First-principles data

1. fergusonite praseodymium niobate: r2SCAN electron effective mass in a direction tilted 17 degrees from the perpendicular to the ab plane 0.85 m₀, me*[010] 1.7 m₀, electron effective mass along a direction 17° from [100] 2.1 m₀
2. SrS3O9 (P21): r2SCAN electron effective mass in a direction tilted 8 degrees from the perpendicular to the ab plane 19 m₀, electron effective mass along a direction 8° from [100] 22 m₀, me*[010] 48 m₀
3. PaSeBr2 (P21/m): r²SCAN+rVV10 me*[010] 5.1 m₀
4. Ca2BN2Br (R-3m): r2SCAN ab-plane effective electron mass 0.40 m₀, electron mass parallel to the c-axis 0.51 m₀
5. Ca2Bi2O2Se3 (C2/m): r2SCAN effective electron mass at 8° to the a* axis 0.20 m₀, me*[010] 0.43 m₀, electron m* at 8° relative to the c axis 2.1 m₀
6. rhombohedral scandium bromide (#148): r²SCAN+rVV10 ab-plane effective electron mass 2.8 m₀, electron mass parallel to the c-axis 14 m₀
7. monoclinic AgAuCl₂ (#12): r²SCAN+rVV10 electron effective mass at 16° from [101̄] 0.34 m₀, me*[010] 0.94 m₀, electron effective mass at 21° from [101] 1.8 m₀
8. orthorhombic ordered TlOBr₀.₅Cl₀.₅ (#25): r²SCAN+rVV10 electron effective mass me* along the a direction 0.21 m₀, me*[010] 0.26 m₀, electron mass parallel to the c-axis 0.29 m₀
9. AgCdCl6 (P-1): r²SCAN+rVV10 electron effective mass at 12° from [110] 19 m₀, electron effective mass in a direction tilted 13 degrees from the perpendicular to the ab plane 36 m₀
10. rhombohedral CsF₁₂In₃Tl₂ (#166): r2SCAN ab-plane effective electron mass 0.72 m₀, electron mass parallel to the c-axis 0.71 m₀
11. Cs2PdI2Br4 (I4/mmm): r²SCAN+rVV10 ab-plane effective electron mass 1.6 m₀, electron mass parallel to the c-axis 0.069 m₀
12. SnSeS (P63mc): r²SCAN+rVV10 ab-plane effective electron mass 0.31 m₀, electron mass parallel to the c-axis 0.47 m₀
13. rhombohedral Cl₆In₂PbSn (#146): r²SCAN+rVV10 ab-plane effective electron mass 1.2 m₀, electron mass parallel to the c-axis 0.82 m₀
14. AuO (C2/m): r²SCAN+rVV10 me*[010] 0.88 m₀, electron effective mass in a direction tilted 2 degrees from the perpendicular to the ab plane 0.97 m₀, electron effective mass along a direction 2° from [100] 7.9 m₀
15. CaMnF4 (C2/c): r²SCAN+U electron effective mass at 3° from [101̄] 0.54 m₀, me*[010] 0.56 m₀, electron effective mass at 20° from [101] 0.58 m₀
16. orthorhombic Ba₂InS₅Sm (#36): r²SCAN+rVV10 electron effective mass me* along the a direction 0.22 m₀, electron mass parallel to the c-axis 0.39 m₀, me*[010] 0.66 m₀